Calculated properties

1. zinc-blende CdTe in F-43m, In on the Cd site (InCd), at the defect's most favorable μ limit: r²SCAN+rVV10 with HSE06 band edges formation energy with the Fermi level at midgap -0.01 eV
2. ZnBeGe2N4 in I-4, Li on Be's site, in equilibrium with the phases into which the crystal would decompose: r²SCAN with HSE06 band edges (remark: further charges may be stable) formation energy with the Fermi level at midgap 1.03 eV